Simulation summary

Task: estimate the DFT (PBEsol) result for Br migration by the interstitial mechanism in CuAu-I ordered InGaAs2 [P-4m2] (an ordered alloy, path: the lowest for long-range travel within one plane, charge +1) (remark: a rival form or path lies close; not checked against measurements).
Answer: migration volume (positive if pressure raises the barrier) 1.8 Å³, slope of the migration barrier with tensile biaxial strain in the (001) plane -61 meV/%, slope of the migration barrier with tensile strain under uniaxial stress along [100] of the tetragonal cell (minimum over orientations) -98 meV/% and slope of the migration barrier with tensile strain under uniaxial stress along [100] of the tetragonal cell (maximum over orientations) 42 meV/%